First-principles data

[r²SCAN] Ba2PbZrO6 (P4/mbm) (remark: without LO-TO splitting): highest Γ-point phonon frequency = 759 cm^-1
[r²SCAN] tribasic sodium phosphate (R3c): net magnetic moment μ = 0.00 μ_B/atom
[r2SCAN+rVV10] gallium(II) oxide (Cmc21): net magnetic moment μ = 0.00 μ_B/atom
[GGA-PBEsol] Sc3Sb (Pm-3m): largest local moment = 0.40 Bohr magnetons, magnetic polarization J = 0.22 T, abs((N_↑ − N_↓)/(N_↑ + N_↓)) at E_F = 3 %, FM stabilisation energy against the most favourable competing order = 11 meV per magnetic atom
[PBEsol, Reuss's bound at 300 K] La3CdO (Pm-3m): PBEsol-calculated K_Reuss at room temperature = 66 GPa
[HSE] KAg3Se2 (C2/m): net magnetic moment μ = 0.00 μ_B/atom
[r²SCAN] Na9Sn4 (P63/mmc): mass per unit volume = 3.12 g cm⁻³, energy above the convex hull of competing phases = -1 meV/atom, atomization energy per atom = 2.00 eV/atom, density of states at the Fermi level = 0.30 per eV per atom
[r2SCAN+rVV10] CsNa2Sb (Fm-3m): net magnetic moment μ = 0.00 μ_B/atom
[r2SCAN+rVV10] Rb2SnTe5 (I4/mcm): ΔE_f = -0.66 eV/atom
[r2SCAN+rVV10] barium hydride nitride (P-3m1): pressure coefficient of the mean refractive index = 37.25 10⁻³ per GPa, maximum stress-optic coefficient = 110.42 per TPa, max. AOFM for longitudinal acoustic waves = 103.2 10⁻¹⁵ s³/kg, maximum Brillouin figure of merit n⁷p²/(ρv) = 2234.5 10⁻⁹ m² s/kg
[HSE] SiBr2Cl4 (P1): calculated minimum direct energy gap = 2.22 eV
[DD-r2SCANH with spin-orbit coupling] Cu2GaRhO4 (R-3m): excess of the smallest direct bandgap over the fundamental bandgap at the DD-r2SCANH level = 0.66 eV
[r²SCAN] InSnF3 (P4/nmm): atomic volume = 19.6 A^3/atom
[HSE] RbSbO3 (Pm-3m): calculated energy band gap = 0.00 eV
[phonons alone in r2SCAN, at 300 K] Ir3Be2Si (P-3m1): mean free path of conduction electrons at room temperature with the r2SCAN meta-GGA = 54.9 nm
[r²SCAN] Zr2In2Pb5C (P-3m1): atomic volume = 25.1 A^3/atom